Simulation summary

Compound & Space group & Case & Functional & Remark & log10 of the vacancy concentration per host atom required to trap 50% of the N at 100 °C & log10 of the vacancy concentration per host atom required to trap 50% of the N at 400 °C & log10 of the vacancy concentration per host atom required to trap 50% of the N at 800 °C \\
\hline
NbAl3 & I4/mmm & N trapped at a vacancy of Al, the lowest of the inequivalent Al sites & r2SCAN+rVV10 on rescaled r2SCAN geometries & not checked against measurements & -19.3 & -11.1 & -7.3 \\